Si(100)-(2×1), with one H on each dimer atom, band of the bend of SiH bonded to three Si (2 modes per cell) at the reacting site before the step Si-H* + Hf(NEtMe)4 → Si-NEtMe* + HfH(NEtMe)3, 1.2 nm² cell | rev-vdW-DF2 | intensity-weighted ⟨ν̃_harm⟩: 592 cm^-1